Computed values

Bi2FeAlO6 (space group R3) (at 300 K) was studied in r2SCAN+U, where its frequency ω at which the normalized cumulative κL of 100 nm grains reaches 50% equals 56 cm⁻¹ and its frequency ω at which the normalized cumulative κL of 100 nm grains reaches 90% equals 240 cm⁻¹.

Within HSE06 with spin–orbit coupling, AgCoS2 (space group R-3m) is found to have an intrinsic charge-carrier density (ni, 600 K) of 7.1e+14 per cm³ and an intrinsic charge-carrier density (ni, 900 K) of 8.1e+16 per cm³.